DFT results

Formula; Space group; Case; Method; Remark; Result
AgSnF6; P-1, #2; +3% isotropic strain within the (001) plane; SevenNet-l3i5 (machine-learned potential); doubtful: it relaxed to a cell whose proportions differ from the given one's by over 8%; "E(ε) − E(0) 0.971 meV/atom; mean in-plane stress σ_∥ (positive = tensile) 0.272 GPa"
zincblende indium monoarsenide; -; +2% strain along the [111] axis, no transverse cell relaxation; DFT-r2SCAN; -; "E(ε) − E(0) 3.651 meV/atom; uniaxial stress (tension positive) 2.024 GPa"
Si2GeSn; Pmm2; +3% biaxial strain in the (001) plane, other dimensions held; DFT (LDA); -; "E(ε) − E(0) 20.48 meV/atom; mean in-plane stress σ_∥ (positive = tensile) 4.475 GPa"
Sc3AlN4; R-3m; +2% uniaxial strain along [11-20]; DFT-PBEsol; -; "E(ε) − E(0) 4.690 meV/atom; uniaxial stress (tension positive) 7.240 GPa"
AlSb; F-43m; +0.8% uniaxial strain along [110]; PET-MAD-S 1.6 (machine-learned potential); -; "E(ε) − E(0) 0.430 meV/atom; uniaxial stress (tension positive) 0.574 GPa"
Sn5Ge; Cm, #8; (010) biaxial strain, ε_∥ = +3.6%, ε_⊥ = 0; GFN1-xTB (tight binding); -; "E(ε) − E(0) 31.81 meV/atom; mean in-plane stress σ_∥ (positive = tensile) 4.062 GPa"
AlNbO4; Cmmm; +2.4% biaxial strain in the (010) plane, other dimensions held; MACE-MPA-0 (machine-learned potential); -; "E(ε) − E(0) 20.48 meV/atom; mean in-plane stress σ_∥ (positive = tensile) 12.16 GPa"
HfTaV4; R-3m; -1.5% biaxial strain in the (11-20) plane; DFT-PBE; -; "E(ε) − E(0) 1.977 meV/atom; mean in-plane stress σ_∥ (positive = tensile) -1.622 GPa"
In2AlGaAsSb3; Amm2, #38; strained +5.4% in shear between [001] and [010]; MACE-MPA-0 (machine-learned potential); -; "E(ε) − E(0) 8.216 meV/atom; σ_shear 1.542 GPa"
alumotantite (aluminum orthotantalate); -; under uniaxial strain of +2% in the [010] direction; DFT-PBEsol; -; "E(ε) − E(0) 3.723 meV/atom; uniaxial stress (tension positive) 6.128 GPa"
Sr4ZrTi3O12; Pmmm, #47; (010) biaxial strain, ε_∥ = +1%, ε_⊥ = 0; PET-MAD-S 1.6 (machine-learned potential); -; "E(ε) − E(0) 3.223 meV/atom; mean in-plane stress σ_∥ (positive = tensile) 3.979 GPa"
T2-phase sodium metaniobate; -; (100) biaxial strain, ε_∥ = +1%, ε_⊥ = 0; DFT-PBEsol; -; "E(ε) − E(0) 2.565 meV/atom; mean in-plane stress σ_∥ (positive = tensile) 3.810 GPa"
Ge2Si2C; R3m, #160; -3% isotropic strain within the (0001) plane; DFT-PBEsol; doubtful; E(ε) − E(0) 16.72 meV/atom
Ga5P2As2Sb; R3m, #160; +1.5% isotropic strain within the (0001) plane; PET-OMAD-S (machine-learned potential); -; "E(ε) − E(0) 4.392 meV/atom; mean in-plane stress σ_∥ (positive = tensile) 2.002 GPa"
Ag2Ni3Sn2; C2/m, #12; -3.6% isotropic strain within the (001) plane; MACE-MPA-0 (machine-learned potential); -; "E(ε) − E(0) 9.284 meV/atom; mean in-plane stress σ_∥ (positive = tensile) -2.097 GPa"
TaNbC2; P-6m2, #187; +2.25% isotropic strain within the (10-10) plane; PET-OMat-S (machine-learned potential); -; "E(ε) − E(0) 18.97 meV/atom; mean in-plane stress σ_∥ (positive = tensile) 11.47 GPa"
Mn2GeMoO7; Cm; -3% biaxial strain in the (001) plane; PET-OMat-S (machine-learned potential); -; "E(ε) − E(0) 11.85 meV/atom; mean in-plane stress σ_∥ (positive = tensile) -4.583 GPa"
NaCl-type caesium iodide; -; (001) biaxial strain, ε_∥ = +3%, ε_⊥ = 0; DFT-PBE; -; "E(ε) − E(0) 6.349 meV/atom; mean in-plane stress σ_∥ (positive = tensile) 0.521 GPa"
TiZrN2; P-6m2, #187; +3% isotropic strain within the (10-10) plane; PET-OMat-S (machine-learned potential); -; "E(ε) − E(0) 28.95 meV/atom; mean in-plane stress σ_∥ (positive = tensile) 12.79 GPa"
Zn5S3Te2; R3m, #160; under uniaxial strain of -2% in the [11-20] direction; DFT (LDA); -; "E(ε) − E(0) 2.459 meV/atom; uniaxial stress (tension positive) -1.797 GPa"
HfZr2S6; P-3m1, #164; -4.5% isotropic strain within the (0001) plane; DFT (LDA); -; "E(ε) − E(0) 49.02 meV/atom; mean in-plane stress σ_∥ (positive = tensile) -4.446 GPa"
Ni3CuAl4; R-3m, #166; -2% isotropic strain within the (0001) plane; SevenNet-l3i5 (machine-learned potential); -; "E(ε) − E(0) 9.134 meV/atom; mean in-plane stress σ_∥ (positive = tensile) -6.157 GPa"
alpha-germanium(II) telluride; R3m, #160; +2% isotropic strain within the (0001) plane; DFT (LDA); -; "E(ε) − E(0) 6.382 meV/atom; mean in-plane stress σ_∥ (positive = tensile) 1.981 GPa"
GaNbS4; P2/m, #10; -1.5% isotropic strain within the (100) plane; PBE+D3(BJ); -; "E(ε) − E(0) 4.918 meV/atom; mean in-plane stress σ_∥ (positive = tensile) -2.484 GPa"